DFT results

## Zr₂Zn (I4/mmm, tetragonal)
r2SCAN+rVV10 results
bulk modulus B0: 105 GPa

## LaRhGa₃ (I4mm, tetragonal)
r2SCAN meta-GGA results
bulk modulus B0: 92 GPa

## Ni₇AlS₁₆ (R3̄, rhombohedral)
r2SCAN meta-GGA results
bulk modulus B0: 93 GPa

## BiGaO₃ (Pnma, orthorhombic)
r2SCAN+U+rVV10 results
bulk modulus B0: 190 GPa